Computed values

With PBEsol, we obtain for a monoclinic Ti2V2CN(100) slab [C2/m, No. 12] (thickness t = 10.2 Å) a surface energy of 2.71 J/m2.
Calculations on the (110) surface of β-LiAl [Fd-3m] (6.7 Å film) with LDA (remark: doubtful: it includes the strain energy of another functional's geometry) yield a surface energy of 0.86 J/m2.
With PET-OMat-S (machine-learned potential), we obtain for an orthorhombic PtNiGeSi(100) slab [Pmn2_1, No. 31] (thickness t = 8.7 Å) a surface energy of 1.28 J/m2.
With SevenNet-l3i5 (machine-learned potential), we obtain for a rhombohedral La2CCl(11-20) slab [R-3m, No. 166] (thickness t = 3.8 Å) a surface energy of 0.35 J/m2.
With PBEsol, we obtain for the (0001) surface of rhombohedral Al2S3 (aluminum sulfide) [R-3c, No. 167] (thickness t = 8.2 Å) a surface energy of 0.15 J/m2.
With r²SCAN, we obtain for the (111) surface of cubic SrH2 (strontium hydride) [Fm-3m, No. 225] (thickness t = 10.2 Å) (remark: doubtful: it includes the strain energy of another functional's geometry) a surface energy of 0.35 J/m2.
With SevenNet-0 (machine-learned potential), we obtain for a rhombohedral LaNi2Si(11-20) slab [R-3m, No. 166] (thickness t = 6.0 Å) a surface energy of 1.03 J/m2.
With MEAM (force field), we obtain for a hcp iron(0001) slab [P6_3/mmc, No. 194] (thickness t = 21.1 Å) a surface energy of 2.11 J/m2. Measurements on Fe (Im-3m) find a mean surface energy of 2 J/m² (rounded value).